{"compound": "thermal MoSi2 ALD (Mo(C6H6)2 → Si3H8) on the Si-terminated (10-11) face of hexagonal-phase MoSi2", "system": "doses: 10 Pa for 2 s then 100 Pa for 10 s, with 5 s purges", "method": "a mean-field microkinetic model on RPBE//rev-vdW-DF2 (worse than guessing on published processes)", "remark": "this model missed its lab check; the model has no sink for the precursor's carbon, so any that stays limits growth; no growth of MoSi2; that may be false, as this functional puts deposition too far uphill", "net Mo GPC at 400 °C [atoms/nm²]": 0.00, "net Si GPC at 400 °C [atoms/nm²]": 0.00}